compound; symmetry; system; method; surface energy [J/m2]
HLaS(100) surface; P4/nmm; d_slab = 12.2 Å; r2SCAN meta-GGA; 1.0
Ag₂CuSn(100) surface; Pmn2₁; d_slab = 6.9 Å; PET-MAD-S 1.6 (machine-learned potential); 0.8